Calculated properties

Within optB88-vdW, Sc on the La site (ScLa) in LaSb5O12 (R-3m) (sublattice concentration 1/4) is found to have a calculated widest gap near the Fermi level of 2.951 eV and a calculated gap between filled and empty levels of 2.951 eV.
Within DFT-PBEsol, neutral antisite Sc on the Al sublattice (ScAl) (site 1 of 2) in Al3AgSc4 (Pmmm) (32-atom supercell, elemental reference states) is found to have a defect formation energy of 1.09 eV.
A neutral Hg self-interstitial (Hg_i) in ordered Cd0.2Hg0.2Zn0.6Te (P1) (30-atom supercell, elemental reference states) was studied in DFT (LDA) (remark: doubtful: it includes the strain energy of another functional's geometry), where its defect formation energy equals 1.38 eV.
Within AM05, a neutral missing Ni atom (VNi) (site 3 of 3) in Al6Ni5Pt (P4/mmm) (48-atom simulation cell) is found to have a density of states within about 0.4 eV of the Fermi level of 0.412 states/eV per atom.
Within PET-OMat-S (machine-learned potential), Ta3W4Cr (P4/mmm) is found to have a volume of 16.3 Å³/atom.
ordered W0.75Mo0.25 (I4/mmm) was studied in DFT (r2SCAN), where its lattice constant a equals 4.474 Å and its lattice constant c equals 12.67 Å.
Within HLE17, a neutral Y vacancy in YHf2Rh3 (P4/mmm) (24-atom cell) is found to have a density of states within about 0.4 eV of the Fermi level of 0.709 states/eV per atom.
Within DFT (r2SCAN), O on the N site (ON) (site 2 of 4) in Zr6HfN7 (I4/mmm) (7.14% O doping) is found to have a density of states within about 0.4 eV of the Fermi level of 0.331 states/eV per atom.
Within DFT (r2SCAN), the (111) surface of Rh3Ga (Pm-3m) (10.9 Å film) is found to have a mean distance to the nearest neighbour of 2.649 Å, a distance between the film's outermost nuclei of 8.837 Å and a shortest distance between two atoms of 2.635 Å.
Within DFT (LDA), HgNaKTe2 (I-4m2) is found to have a calculated gap between filled and empty levels of 0.193 eV and a calculated widest gap near the Fermi level of 0.323 eV.
Within PET-MAD-S 1.6+D3(BJ) (machine-learned potential), Ba3WO6 (R-3) is found to have an elastic constant C44 of 20.20 GPa, a highest zone-centre vibration of the computed cell of 789.3 cm⁻¹, a Poisson's ratio (Hill average) of 0.376, a longitudinal speed of sound in a polycrystal of 4.507 km/s, a transverse speed of sound in a polycrystal of 2.009 km/s and an elastic Debye temperature of 256.4 K.
ordered InSe0.75S0.25 (Pm) was studied in rVV10, where its energy of formation equals -0.51 eV/atom.
Within vdW-DF-C09, the (010) surface plane of PbHfSr2O6 (P21/c) (film 8.8 angstroms in thickness) (remark: doubtful: it includes the strain energy of another functional's geometry) is found to have a surface energy of 1.43 J/m2.
Within DFT (r2SCAN), Co substituting for Fe in MnFe2ZnN (P4/mmm) (1 in 12) is found to have a density of states within about 0.4 eV of the Fermi level of 0.518 states/eV per atom, a spin polarisation near the Fermi level of -64.73 %, a net spin moment of the cell of 47.88 μB and a largest spin moment on one atom of 3.224 μB.
Within OFR2, Pb substituting for Ge (site 1 of 2) in Fe2AlGe (Pm-3m) (1 in 8) is found to have a density of states within about 0.4 eV of the Fermi level of 0.850 states/eV per atom, a spin polarisation near the Fermi level of -23.18 %, a net spin moment of the cell of 2.458 μB and a largest spin moment on one atom of 0.406 μB.
Within hybrid DFT (HSE06), the (001) surface plane of NbVO4 (I41/a) (film 10.1 angstroms in thickness) is found to have an electron affinity of 3.90 eV.